Q: What does rev-vdW-DF2 give for the dissociation of adsorbed SiH$_{4}$ into adsorbed SiH$_{3}$ and H on the Co-covered, Si-terminated CoSi$_{2}$(111) surface (5.4 Co nm⁻²) (A = 1.12 nm²) (remark: this method missed its lab check on clean surfaces' barriers; no saddle was found on the path)?
A: The energy of the highest point on the proposed reaction path with respect to the isolated adsorbed products is 1.02 eV and the apparent barrier along the proposed path, referenced to the gas-phase reactant is -1.66 eV.

Task: estimate the HSE06 on r2SCAN geometries result for an O atom (bonded to 2 In and 2 Zn; 2.88 Å from the defect) at interstitial H (charge -1; as H on metal; nearest metals Zn at 1.7 Å, In at 1.9 Å, Zn at 2.9 Å, Zn at 3.3 Å and Zn at 3.4 Å) in indium zinc oxide (amorphous, 1 In per 1 Zn) (remark: such values missed their lab check; a learned potential made the glass; usually not the lowest form at this charge; includes a lasting rearrangement of the glass).
Answer: nuclear quadrupole coupling constant C_Q of ¹⁷O -2.32 MHz

Q: What does binary-encounter-Bethe (BEB) theory on G0W0 levels//ωB97X-D3(BJ) give for gaseous RuH2F2 (name: difluorodihydridoruthenium) (remark: not checked against measurements)?
A: The total electron-impact ionization cross section Q$_{ion}$(100 eV) is 8.50 Å², the total electron-impact ionization cross section Q$_{ion}$(200 eV) is 7.42 Å², the total electron-impact ionization cross section Q$_{ion}$(500 eV) is 4.73 Å² and the total electron-impact ionization cross section Q$_{ion}$(1000 eV) is 2.97 Å².

Task: estimate the r²SCAN result for a Zn atom (neighbours O at 1.90, 1.91, 2.02 and 2.04 Å; nearest metal Zn at 2.86 Å; 2.56 Å from the defect) at interstitial H (charge +1; as a hydroxyl; nearest metals Zn at 2.3 Å, Zn at 2.4 Å, Zn at 2.6 Å, In at 2.8 Å and Zn at 3.0 Å) in a-InGaZnO (In:Ga:Zn = 5:1:3) (remark: not checked against measurements; a learned potential made the glass; without the cell's charged background, about 0.2 eV higher per unit of positive charge; with the core hole its sign may differ).
Answer: Zn 1s binding energy shift without final-state effects, relative to the Zn average in the defect-free film 0.14 eV and Zn 1s binding energy shift without final-state effects, relative to the same atom in the absence of the defect 0.39 eV

Task: estimate the r²SCAN result for the 18 non-hydroxyl O atoms (those within 4 Å of the defect) at an O vacancy holding two H (charge +2; as one H on metal and a hydroxyl; the missing O was bonded to 1 In and 3 Zn; nearest metals In at 1.9 Å, Zn at 2.2 Å, Zn at 2.2 Å, Zn at 2.3 Å and In at 3.3 Å) in indium zinc oxide (amorphous, 1 In per 3 Zn) (remark: not checked against measurements; a learned potential made the glass; without the cell's charged background, about 0.2 eV higher per unit of positive charge).
Answer: mean O 1s ΔBE (initial state, same atoms, defective minus defect-free) 0.15 eV

Task: estimate the DFT-LDA result for a van der Waals heterobilayer of MgCl$_{2}$ on ZrS$_{2}$, antiparallel, AbC CbA stacked (stacking notation starts at the bottom, capitals mark anions, common in-plane lattice imposed on the layers) (remark: not checked against measurements).
Answer: energy difference relative to the AbC AcB stacking configuration 47.59 meV per unit cell, spacing of the atomic planes bounding the van der Waals gap 3.496 angstrom and out-of-plane potential difference (top minus bottom, in vacuum) 138.7 mV

Q: What does RPBE on r2SCAN geometries give for Pt on Cu's site in amorphous Cu50Zr50 (mean over sites) (remark: not checked against measurements; a learned potential made the glass)?
A: The substitution energy relative to bulk Pt and bulk Cu is -1.77 eV.

Task: estimate the r2SCAN+rVV10 result for a regular Si-Si bond near the interface of SiO2 on Si0.75Ge0.25(001) strained to Si (1.6 Å into the Si0.75Ge0.25 from interface 1, total charge 0, reaction: Si-Si + H2S → Si-SH + H-Si) (remark: one path at one site in one model; an end point may not be fully relaxed; the reactants have a lower arrangement; the products have a lower arrangement; not checked against measurements).
Answer: reaction energy 1.05 eV

Task: estimate the r²SCAN result for an O atom (bonded to 1 In, 1 Ga and 2 Zn; 3.13 Å from the defect) at an O vacancy holding two H (charge +2; as one H on metal and a hydroxyl; the missing O was bonded to 3 In and 1 Zn; nearest metals In at 2.0 Å, Zn at 2.3 Å, In at 2.4 Å, In at 2.8 Å and Zn at 2.8 Å) in amorphous In-Ga-Zn oxide (In:Ga:Zn = 2:1:3) (remark: not checked against measurements; a learned potential made the glass; without the cell's charged background, about 0.2 eV higher per unit of positive charge; with the core hole its sign may differ).
Answer: O 1s binding energy shift without final-state effects, relative to the O average in the defect-free film 0.79 eV and O 1s binding energy shift without final-state effects, relative to the same atom in the absence of the defect 0.34 eV

Task: estimate the DFT-LDA result for two WSSe layers sliding from AbA BcB to AbA CaC stacking, the top one Se-W-S and the bottom one S-W-Se from below (in-plane lattice strained +2% along both axes, site letters run upward, cations lowercase and anions uppercase) (remark: not checked against measurements).
Answer: lattice parameter fixed to that of the isolated monolayer at the same strain 3.255 angstrom, change in the electrostatic potential jump, upper minus lower vacuum 119.2 mV, reversible 2D polarisation P$_{⊥}$ (half the absolute change in perpendicular dipole moment per unit area) 0.528 pC/m, energy barrier to lateral sliding of the layers 17.91 meV per unit cell, energy barrier per unit area for interlayer sliding 1.953 meV/Å^2 and maximum shear stress along the interlayer sliding path 533 MPa

Task: estimate the r2SCAN+rVV10 result for the band of the N-H stretch of hydrogen-bonded NH bonded to two Si (one mode per cell) at the reacting site after the step N-H* + SiMe3(NMe2) → N-SiMe3* + HNMe2 on NH$_{2}$/NH-terminated β-Si$_{3}$N$_{4}$(10$\bar{1}$0) (4.5 NH$_{2}$ nm⁻², 4.5 NH nm⁻²) (simulation cell of 1.3 nm²) (remark: such values missed their lab check in r2SCAN+rVV10; the product may have lower forms).
Answer: harmonic frequency ω 3353 cm⁻¹ and harmonic frequency with H replaced by D 2447 cm⁻¹

Task: estimate the harmonic transition-state theory on r2SCAN+rVV10//rev-vdW-DF2 result for the reaction Rh(EtCp)(chd)* → Rh(chd)* + (EtCp)* on Rh(111) precovered with 7.6 CO per nm² (1.57 nm² cell, chd: 1,3-cyclohexadiene) (remark: the same calculation in rev-vdW-DF2 missed its lab check on clean surfaces' barriers; a lower path may have been missed; any barrier to entering the layer is left out; DFT didn't follow the whole path; the slab's lower magnetic state isn't used; may be too fast, as any rise to the separated fragments isn't counted).
Answer: log10 γ (reaction probability per gas-phase collision with the surface, no blocking by the layer, 300 °C) 0.0

Q: What does HSE06 on r2SCAN geometries give for an In atom (bonded to 5 O; 3.35 Å from the defect) at interstitial H (charge -1; as H on metal; nearest metals In at 1.9 Å, In at 2.0 Å, Zn at 2.7 Å, Ga at 2.9 Å and In at 3.4 Å) in a-InGaZnO (In:Ga:Zn = 3:1:1) (remark: such values missed their lab check, which had only other elements; a learned potential made the glass; usually not the lowest form at this charge)?
A: The ¹¹⁵In quadrupolar coupling constant C_Q is 165 MHz.

Q: What does B3LYP-D4/C-PCM with no outer waters give for aqueous-phase [Sb(H$_{3}$SiO$_{4}$)(OH)$_{5}$]− (octahedral, singlet, ligand bound by 1 O, protonated at O ×3; ligand, in any protonation state: silicate)?
A: The length of the O–H bond to the most positive H atom is 0.969 angstrom, the ZPVE is 300.2 kJ/mol and the antimony coordination number (CN) is 6.

Task: estimate the transition-state theory on PBEsol with r2SCAN+rVV10's prefactor result for a single Mn atom adsorbed at an A-type, square-microfaceted step of Zn(0001) (remark: the same calculation in r2SCAN+rVV10 missed its lab check on barriers; the adatom is metastable, as it's lower once it enters or rearranges the surface; the prefactor is assumed, and may be tenfold off).
Answer: single-path rate of terrace migration by hopping at 25 °C 4.6e+09 s⁻¹, single-path rate of terrace migration by hopping at 100 °C 1.6e+10 s⁻¹ and single-path rate of terrace migration by hopping at 250 °C 7.1e+10 s⁻¹

Q: What does HSE give for Hf$_{\mathrm{Zr}}$-F$_{\mathrm{O}}$ in monoclinic zirconia (charge 0, spin 1/2, on the O site with 3 Zr at a mean 2.09 Å, about C1 symmetry, nucleus: O with 4 Zr at 2.16 to 2.26 Å, 4.0 Å from the atom with the most spin)?
A: The a$_{iso}$(¹⁷O) is -0.66 MHz, the anisotropic ¹⁷O hyperfine coupling constant b (A∥ = a + 2b) is -2.44 MHz, the ¹⁷O quadrupole coupling constant is -0.61 MHz, the asymmetry parameter of the electric-field-gradient (EFG) tensor is 0.42, the atomic spin population (Voronoi partitioning) is 0.026 electrons and the p-orbital spin population in the atom's PAW sphere is 0.008 electrons.

Task: estimate the rev-vdW-DF2//r2SCAN+rVV10 result for Ti(NMe2)4 adsorbed on bare rutile SnO2(110) (associative (non-dissociative) adsorption at 0.78 nm⁻²) (remark: not checked against measurements; depends on the slab's thickness; at best metastable, as a reacted form is lower in r2SCAN+rVV10).
Answer: E$_{ad}$ (negative values indicate attraction to the surface) -1.96 eV

Q: What does ωB97M(2) with measured sublimation enthalpies give for the reaction Ni(tmeda)Cl2(g) + SiH(CH3)3(g) → Ni(s) + SiCl2(g) + 7/2 C2H2(g) + 2 HCN(g) + 17/2 H2(g) (tmeda: tetramethylethylenediamine) (remark: the same calculation in ωB97M-V missed its lab check)?
A: The ΔH$_{rxn}$(298 K) is 15.01 eV.

Q: What does optB88-vdW on rev-vdW-DF2 geometries give for an ordered monolayer of the alcohol C8H18O (R-OH → RO* + H*, R = octyl, H* on a surface anion) on clean rutile GeO$_{2}$(110) (molecular coverage 3.74 nm⁻², 2 per periodic cell) (remark: this kind of calculation missed its lab check; sensitive to the slab's thickness; such changes were mostly too negative; protons moved, so the layer isn't quite the equation's product)?
A: The Φ$_{coated}$ − Φ$_{uncoated}$ (step in E$_{vac}$ at zero band bending) is -2.32 eV.

Task: estimate the r2SCAN+rVV10 result for one S atom on free-standing graphene with a trivacancy (at the saddle point for passage through the sheet) (remark: bonds of the sheet break open; the top is a crossing of two spin states, not a saddle).
Answer: net spin magnetisation 2 μ_B

Task: estimate the HSE result for C3≡Si• + CH$_{3}$ near the polar-face SiO$_{2}$/4H-SiC interface (in the 4H-SiC, 0.8 Å away from interface 1 with SiO$_{2}$, Si face (0001)) (remark: one site in one model; the site was built around H, so may be tight; a lower structure may be missing; its depth differs with its charge; not checked against measurements).
Answer: CH$_{3}$-radical binding energy (bound if >0), q = 0 before and after binding 1.58 eV, binding energy (positive if bound) relative to a free CH3 radical (Fermi level at the VBM of 4H-SiC) -0.14 eV, binding energy (positive if bound) relative to a free CH3 radical (Fermi level at mid-gap of 4H-SiC) 1.42 eV and binding energy (positive if bound) relative to a free CH3 radical (Fermi level at the CBM of 4H-SiC) 1.49 eV

Q: What does LC-ωPBE-D3(BJ)/SMD//B3LYP-D4 give for aqueous Si-N scission with H$_{3}$PO$_{4}$ as the etching species (SiF$_{3}$-N(CH$_{3}$)$_{2}$ cluster for SiCN) (3 additional explicit H₂O, etchant at 1 mol L⁻¹, associative reaction path) (remark: this method missed its lab check; no saddle was found, so a constrained structure stands in for it)?
A: The G$_{rel}$ of the 4th TS (Si–N bond-breaking step, 25 °C, separated reactants as reference) is 4.9 kJ/mol.

Q: What does r2SCAN with a full core hole give for an O atom (of a hydroxyl; neighbours Ga at 1.96 Å (which has 5 O), In at 2.26 Å (6 O), In at 2.26 Å (6 O); H at 1.004 Å; 1.0 Å from the defect) at interstitial H (charge +1; as a hydroxyl; nearest metals Ga at 2.5 Å, Ga at 2.5 Å, Zn at 2.6 Å, In at 2.7 Å and In at 2.7 Å) in a-InGaZnO (In:Ga:Zn = 2:1:2) (broadened by 1 eV, energy scale aligned to the experimental peak of ZnO) (remark: not checked against measurements; a learned potential made the glass; includes a lasting rearrangement of the glass)?
A: The oxygen K-edge photoabsorption cross section at peak 1 of 2 is 0.85 Mb and the O K-edge XAS intensity at the top of peak 2 of 2 (as a cross section) is 1.59 Mb.

Q: What does ωB97M-V/SMD//B3LYP-D4 give for the first transition state in the aqueous cleavage of the Si-O bond of Si(OSiH3)(OH)2-OH (a cluster model of SiO2) by F⁻ with NH4⁺ (3 further explicit waters, etchant at 1 mol/L, its parts already together, associative path; at this point: Si-F forms)?
A: The Si(central)–O(leaving) Wiberg index is 0.70, the IAO net charge q(Si) of the central atom is 1.92 e, the IAO partial charge of the leaving oxygen atom is -0.88 e and the Wiberg bond order (WBO) of the forming silicon–fluorine bond is 0.19.

Q: What does r2SCAN+rVV10 give for a free-standing (101) film of 3 cation layers cut from monoclinic (P21/c) HfO2 (bare) (remark: not checked against measurements; the film left that phase as it relaxed, and what it became depends on the search)?
A: The mean d(M–O_4c) at the surface is 2.25 angstrom and the average Bader charge of 4-fold coordinated surface O is -1.39 e.

Q: What does GGA-PBEsol give for perovskite-phase SrTiO$_{3}$ with Ca occupying 1 of the Sr sites and Zr occupying 1 of the Ti sites in 8 formula units (disorder modeled by one quasirandom supercell at zero stress) (remark: not checked against measurements; the perovskite cell's tilts and polarity may come from its cation order)?
A: The ΔE vs. 0.875 SrTiO$_{3}$ (perovskite) + 0.125 CaZrO$_{3}$ (perovskite) is 67.1 meV per formula unit.

Task: estimate the r2SCAN+rVV10 result for Ge$_{\mathrm{Te}}$ in cubic ordered Mg$_{0.75}$Cd$_{0.25}$Te (space group P$\bar{4}$3m) (chemically ordered alloy).
Answer: d$_{NN}$(Ge–Te) at q = +4 2.82 angstrom, Ge dopant offset from the lattice site at q = +4 2.29 angstrom, d$_{NN}$(Ge–Cd) at q = +2 2.55 angstrom and Ge dopant offset from the lattice site at q = +2 2.30 angstrom

Q: What does CCSD(T)//ωB97X-D3(BJ) give for the gas-phase dissociation Ga(SMe)3 → Ga(SMe)2 + SMe (remark: not checked against measurements)?
A: The D_0 is 3.42 eV.

Q: What does r²SCAN give for Li$_{\mathrm{i}}$-Li$_{\mathrm{Zn}}$ in wurtzite zinc oxide (charge 0, Cs symmetry, local vibrational mode: the 7th highest of 8, in a phonon gap) (remark: the structure may be metastable in r2SCAN)?
A: The squared amplitude of the normalised mass-weighted eigenvector on one O atom at a distance of 1.81 Å from the defect Li is 0.31, the squared amplitude of the normalized mass-weighted eigenvector on a Zn atom 2.67 Å from the defect Li is 0.11, the squared amplitude of the normalized mass-weighted eigenvector on a Zn atom 2.66 Å from the defect Li is 0.10, the fraction of the mode's kinetic energy on the defect Li atom that is closer to its nearest O is 0.10, the squared amplitude of the normalised mass-weighted eigenvector on one O atom at a distance of 1.82 Å from the defect Li is 0.06 and the squared amplitude of the normalized mass-weighted eigenvector on a Zn atom 2.48 Å from the defect Li is 0.04.

Q: What does RPBE on rescaled r2SCAN geometries give for He bound to the Ti vacancy in cubic titanium carbide (space group Fm$\bar{3}$m) (V_Ti-trapped He, 5 Ti/14 C coordination, host C relaxed away from lattice sites, V_Ti formation counted, referenced to He(g) and pure Ti) (remark: not checked against measurements)?
A: The heat of solution without zero-point correction is 7.07 eV and the heat of solution with the ZPE correction calculated in r2SCAN is 7.13 eV.

Q: What does HSE06 on r2SCAN geometries give for an H on metal at interstitial H (charge -1) in a-InGaZnO (In:Ga:Zn = 2:3:1) (remark: such values missed their lab check, which had only other elements; a learned potential made the glass; some sites aren't minima in HSE06; some sites include a lasting rearrangement of the glass; most sites probably have a lower form)?
A: The mean magnitude of the ²H quadrupolar coupling constant C_Q over 32 sites is 0.063 MHz, the min. absolute ²H QCC (C_Q, 32 sites) is 0.029 MHz, the largest absolute ²H quadrupole coupling constant C_Q among 32 sites is 0.097 MHz, the 1σ variation over 32 sites in the unsigned ²H NMR quadrupolar coupling C_Q is 0.018 MHz, the ²H quadrupole coupling constant magnitude C_Q averaged over the 3 sites where the ²H bonds to 1 Ga is 0.080 MHz and the average of abs(C_Q) for hydrogen-2 over the 5 sites where it is bound to 1 Ga and 1 Zn is 0.077 MHz.

Task: estimate the optB88-vdW//rev-vdW-DF2 result for Al(EtCp)I adsorbed on Al-terminated Ni2Al3(10-11) (remark: the same calculation in rev-vdW-DF2 missed its lab check; some starts fell apart, so it may be short-lived).
Answer: ΔE$_{form}$ (ref. Al(s), CH$_{4}$(g), HI(g), H$_{2}$(g)) 3.77 eV